DFT results

Calculations on a surface Pd atom (bonded to 9 Pd, and to Mg of the adsorbate; level with the adsorbate-free surface's top heavy atom; one of 3 alike) beside reacted MgCp2 (split into C5H5Mg (on Pd) and C5H5 (on Pd)) on clean Pd(111) (coverage 0.95 × 10¹⁴ cm⁻²) with PBEsol ΔSCF on r2SCAN+rVV10 geometries (remark: its lab check passed, but had no case like this; other products may be lower) yield an EB(Pd 3d5/2) (EF = 0, calibrated to one experimental line) of 335.07 eV and a Pd 3d5/2 BE shift from the substrate signal of -0.01 eV.